tetragonal RhPdZnSn (I-4m2, no. 119); r2SCAN; width of the hyperbolic region 0.00 eV; mean interband ε″ (800–2500 nm) 15
tetragonal MoPt9In2 (P4/mmm, no. 123); r2SCAN; formation energy from the elements -0.40 eV/atom
orthorhombic Mg2BN2Cl (Pbca, no. 61); r2SCAN; average net Bader charge per Mg atom 1.73 e; average net Bader charge per B atom 2.19 e; average net Bader charge per N atom -2.37 e; average net Bader charge per Cl atom -0.91 e
tetragonal Ba5Cu2In (I4/mcm, no. 140); r2SCAN; per-atom electron population of the occupied In(5p) states 3.5; normalized first moment of the occupied In 5p projected density of states about EF -0.86 eV
RbLaMgSe3 (Cmcm); r2SCAN+rVV10; E_above_hull 49 meV atom⁻¹; cohesive energy per atom 4.33 eV/atom; crystallographic density Dx 4.23 g/cc
tetragonal Ni2AuAl3 (P4/mmm, no. 123); r2SCAN; real part of the dielectric function at 633 nm -3.9; imaginary part of the relative permittivity at 633 nm 21
Co5InGa4 (P4/mmm); r2SCAN; maximum ρλ over the transport axes 27.7 ×10⁻¹⁶ Ω m²
monoclinic Na5HfAs3 (P2_1/c, no. 14); r2SCAN; average net Bader charge per Na atom 0.81 e; average net Bader charge per Hf atom 1.67 e; average net Bader charge per As atom -1.91 e